Computed values

Task: estimate the r2SCAN+SOC result for Hf substituting for Zr (next to 6 C) in Zr8In2C3N3 in P-3m1 (1 in 24) (remark: doubtful).
Answer: electronic DOS in a window of about ±0.4 eV centered on the Fermi energy 0.254 states/eV per atom